orthorhombic silicon nitride (Si$_{3}$N$_{4}$) [Pbam] | DFT (r2SCAN) | volumetric mass density 3.02 g/cc | ΔE vs. competing phases 43 meV atom⁻¹ | cohesive energy (E$_{coh}$) 5.98 eV per atom; vs experimental value: Si3N4 (α, P31c): cohesive energy = 3993.2 kJ/mol, or 5.9124 eV per atom; Si3N4 (β, P63/m): density = 3.19 g/cm³ (x-ray diffraction)